We ran r2SCAN+rVV10 on AuBa12Pt5 (#12) and found that its plasma energy ħω_p is 2.25 eV, its root-mean-square Fermi velocity is 4.07 ×10⁵ m/s, its interconnect figure of merit ρλ is 40.6 ×10⁻¹⁶ Ω m², its lowest plasma frequency ω_p is 2.07 eV, its maximum plasma frequency is 2.55 eV and its ρ × λ (best axis) is 30.9 ×10⁻¹⁶ Ω m².

We ran r²SCAN on Au2LaNi (#63) and found that its ε_2^inter(0.5 eV) is 51, its ε_2^inter(0.75 eV) is 51, its ε_2^inter(1 eV) is 32, its ε_2^inter(1.25 eV) is 23, its ε_2^inter(1.5 eV) is 19 and its ε_2^inter(2 eV) is 19.

We ran r2SCAN with spin–orbit coupling on LaCu2AlS4 (I222) and found that its SOC-induced valence-band spin splitting is 0.00 meV and its magnitude of the conduction-band spin splitting is 26 meV.

When I6MgRbV (#5) is calculated with r2SCAN+U+rVV10, the magnitude of the Mg quadrupole coupling constant is 0.894 MHz, the highest NQR transition frequency for Mg is 0.267 MHz, the principal component of the electric field gradient at the vanadium site is -6.40 ×10²¹ V/m², the quadrupole asymmetry parameter for vanadium is 0.81, the magnitude of the V quadrupole coupling constant is 8.05 MHz and the highest NQR transition frequency for V is 1.60 MHz.